Simulation summary

At the r²SCAN with a full core hole level, an O atom (neighbours Ga at 1.86 Å (which has 5 O), Ga at 1.89 Å (3 O), In at 2.11 Å (5 O); 2.44 Å from the defect) at an O vacancy (charge 0; the missing O was bonded to 3 Ga; nearest metals Ga at 1.4 Å, Ga at 1.6 Å, Ga at 2.8 Å, Ga at 3.2 Å and Ga at 3.4 Å) in amorphous ternary oxide containing indium and gallium in a mole ratio of 1 to 5 (remark: such values missed their lab check; a learned potential made the glass) shows an O K-edge XANES onset shift (same atom, with defect minus without) of 0.16 eV and an E<sub>centroid</sub>(with defect) − E<sub>centroid</sub>(without defect) for the same atom's O K-edge absorption of -0.19 eV.

At the HSE level, calcium substituting for aluminum (Ca<sub>Al</sub>) in alpha-Al<sub>2</sub>O<sub>3</sub> (R-3c, #167) (q = 0, S = 1/2, approximately C1 symmetry) shows an integrated spin density summed over all Al sites of -0.01 electrons, an integrated spin density summed over all Ca sites of 0.01 electrons and an integrated spin density summed over all O sites of 1.00 electrons.